At the r²SCAN level, Sc2Se3 [Pnma] (+1% biaxial strain in the (100) plane) shows a m_h* (harmonic average over directions) of 0.498 m0, an elastic strain energy of 1.587 meV atom⁻¹ and a half-trace of the in-plane stress tensor (compression negative) of 1.276 GPa.

According to GFN1-xTB (tight binding), ordered Ge0.7Si0.3 [R3m] (remark: doubtful: the gap is so narrow that the bands may be inverted) has a m_h* (harmonic average over directions) of 0.100 m0.

According to LDA, alpha-TiNBr (+1.5% biaxial strain in the (001) plane, other dimensions held) has a m_h* (harmonic average over directions) of 0.205 m0, an elastic strain energy of 6.300 meV atom⁻¹ and a half-trace of the in-plane stress tensor (compression negative) of 3.854 GPa.

At the LDA level, Pb6SSe4Te [P-6m2] shows a m_h* (harmonic average over directions) of 0.357 m0.

At the LAK level, K4AgAuBi2 [C2/m] (-1% biaxial strain in the (100) plane) shows a m_h* (harmonic average over directions) of 1.288 m0.

At the GGA-PBE level, defect chalcopyrite Ga2CdSe4 (-1.5% biaxial strain in the (001) plane) shows a m_h* (harmonic average over directions) of 0.299 m0, an elastic strain energy of 1.762 meV atom⁻¹ and a half-trace of the in-plane stress tensor (compression negative) of -0.631 GPa.

At the GGA-PBEsol level, SnZrSr2O6 [P4/m] (-1% biaxial strain in the (001) plane) shows a m_h* (harmonic average over directions) of 1.134 m0, an elastic strain energy of 2.506 meV atom⁻¹ and a half-trace of the in-plane stress tensor (compression negative) of -2.908 GPa.

At the LDA level, SnGe3O8 [Immm] shows a m_h* (harmonic average over directions) of 1.295 m0.

According to r²SCAN, AlBN2 [P3m1] (-1.5% biaxial strain in the (0001) plane) has a m_h* (harmonic average over directions) of 0.984 m0, an elastic strain energy of 7.429 meV atom⁻¹ and a half-trace of the in-plane stress tensor (compression negative) of -10.01 GPa.

At the GGA-PBEsol level, SnSiO4 [P321] shows a m_h* (harmonic average over directions) of 1.526 m0.

According to optB88-vdW, K2Li8TaNbO10 [P1] (-0.8% biaxial strain in the (010) plane) has a m_h* (harmonic average over directions) of 2.158 m0.

According to GGA-PBE, ScBN2 [P3m1] (at 5 GPa) has a m_h* (harmonic average over directions) of 1.008 m0.

According to revTPSS, ordered Sr0.5Ca0.5S0.5Te0.5 [R3m] has a m_h* (harmonic average over directions) of 0.422 m0.

According to PBE+D3, AuHO [Aem2] (-0.8% biaxial strain in the (100) plane) (remark: doubtful: the gap is so narrow that the bands may be inverted) has a m_h* (harmonic average over directions) of 0.448 m0.

According to rSCAN, rhombohedral RbGeI3 (remark: doubtful: the k-mesh, or the interpolation on it, may be too coarse) has a m_h* (harmonic average over directions) of 0.045 m0.

At the GGA-PBE level, B2Al2P3As [Amm2] shows a m_h* (harmonic average over directions) of 0.291 m0.

According to GGA-PBE, SnHf2N4 [Imma] has a m_h* (harmonic average over directions) of 0.587 m0.

According to GGA-PBEsol, ordered PbS0.25Se0.5Te0.25 [P3m1] has a m_h* (harmonic average over directions) of 0.620 m0.

According to WC, KSbV2O8 [R-3] (remark: doubtful) has a m_h* (harmonic average over directions) of 5.515 m0.

At the vdW-DF2 level, ordered Al0.5In0.5N [Cm] (+0.75% biaxial strain in the (001) plane) shows a m_h* (harmonic average over directions) of 0.441 m0.

According to GGA-PBE, spinel WNa2O4 has a m_h* (harmonic average over directions) of 4.469 m0.

According to PBE+D3, ordered In0.5Al0.5P [R3m] (on the lattice of GaAlP2) has a m_h* (harmonic average over directions) of 0.298 m0.

At the GGA-PBE level, ZrHf2SiO8 [Pmm2] shows a m_h* (harmonic average over directions) of 1.461 m0.

According to LDA, Ga4Al2P3As3 [P3m1] has a m_h* (harmonic average over directions) of 0.203 m0.

At the WC level, InScYN3 [I4mm] (-1% biaxial strain in the (100) plane) shows a m_h* (harmonic average over directions) of 0.374 m0.

At the PBE+D3(BJ) level, ordered MoS1.5Se0.5 [P3m1] (+3.6% shear strain between [11-20] and [0001]) shows a m_h* (harmonic average over directions) of 0.782 m0, an elastic strain energy of 1.507 meV atom⁻¹ and a τ of 0.717 GPa.

At the r²SCAN level, cubic K3Sb (at 1 GPa) (remark: doubtful) shows a m_h* (harmonic average over directions) of 0.674 m0.

According to GGA-PBEsol, Y3GeN3O2 [Fmm2] (+1.5% biaxial strain in the (001) plane) has a m_h* (harmonic average over directions) of 0.969 m0, an elastic strain energy of 5.288 meV atom⁻¹ and a half-trace of the in-plane stress tensor (compression negative) of 4.658 GPa.

At the LDA level, CdCa3Rb4Cl12 [Im-3m] (+1.5% uniaxial strain along [001], other dimensions held) (remark: doubtful) shows a m_h* (harmonic average over directions) of 1.507 m0.

At the r²SCAN level, Y2O2Te [I4/mmm] shows a m_h* (harmonic average over directions) of 0.434 m0.

According to GGA-PBE, Li3CaMnP3 [R-3] has a m_h* (harmonic average over directions) of 1.346 m0 and a maximum spin magnetic moment on a single atom of 1.916 μ_B.

At the GGA-PBEsol level, low quartz (SiO2) (remark: doubtful) shows a m_h* (harmonic average over directions) of 3.295 m0.